{"compound": "ferroelectric KH2PO4", "experiment": "KH2PO4 (I-42d): density 2.34 g/cm³ (single crystal, 293 K)", "method": "r²SCAN", "crystallographic density Dx [g/cm³]": 2.33, "energy above the lowest-energy combination of other phases [meV per atom]": -23, "atomization energy per atom [eV per atom]": 4.50}
{"compound": "HgWSe2", "space_group": "P63/mmc", "method": "HSE", "calculated minimum direct band gap [eV]": 0.94, "calculated band-gap energy (incl. SOC) [eV]": 0.67}
{"compound": "Fe(SCN)2", "space_group": "C2/m", "method": "r2SCAN+rVV10", "interlayer sliding barrier [meV/Å²]": 3.38, "sliding energy barrier (higher value if there are two interlayer gaps) [meV/Å²]": 3.38}
{"compound": "GaAlO3", "space_group": "R3c", "system": "(11-20) surface", "method": "r²SCAN", "surface formation energy [J m⁻²]": 1.95}
{"compound": "Ba3CaAl8O16", "space_group": "P-31m", "method": "HSE", "calculated minimum direct band gap [eV]": 6.16}
{"compound": "Y3NbO7", "space_group": "C2221", "method": "r²SCAN", "bulk modulus [GPa]": 146}
{"compound": "Co2NiSi6", "space_group": "Immm", "method": "r²SCAN", "ΔEf [eV per atom]": -0.43}
{"compound": "Ge2AsTe3", "space_group": "Immm", "method": "r2SCAN+rVV10", "atomic volume [Å^3/atom]": 25.6}